Calculated properties

When Co3Al2Si3O12 (space group Ia-3d) is calculated with PBE0, the isotropic shear modulus is 90.5 GPa, the isotropic Young's modulus is 233 GPa, the isotropic Poisson's ratio is 0.287, the elastic constant C11 is 308 GPa, the elastic constant C12 is 119 GPa and the elastic constant C13 is 119 GPa.
When barium zinc fluoride (space group Cmc21, orthorhombic) is calculated with SCAN, the isotropic shear modulus is 28.1 GPa, the isotropic Young's modulus is 73.4 GPa, the isotropic Poisson's ratio is 0.307, the elastic constant C11 is 143 GPa, the elastic constant C12 is 46.1 GPa and the elastic constant C13 is 69.3 GPa.
When cesium tetrachlorocuprate (space group Pnma, orthorhombic) is calculated with revPBE+D3, the isotropic shear modulus is 3.98 GPa, the isotropic Young's modulus is 10.7 GPa, the isotropic Poisson's ratio is 0.342, the elastic constant C11 is 19.1 GPa, the elastic constant C12 is 5.1 GPa and the elastic constant C13 is 8.8 GPa.
Measurements on NaI (Fm-3m) find a shear modulus of 8.5 GPa (cubic, polycrystal, 293 K), a Young's modulus of 22 GPa, a Poisson's ratio of 0.27 (polycrystal, 298 K), a C11 of 29.31 GPa (single crystal, 293 K, ultrasonic) and a C12 of 9 GPa (single crystal). When NaI (space group Fm-3m) is calculated with revTPSS, the isotropic shear modulus is 9.09 GPa, the isotropic Young's modulus is 22.7 GPa, the isotropic Poisson's ratio is 0.248, the elastic constant C11 is 32.4 GPa, the elastic constant C12 is 6.4 GPa and the elastic constant C13 is 6.4 GPa.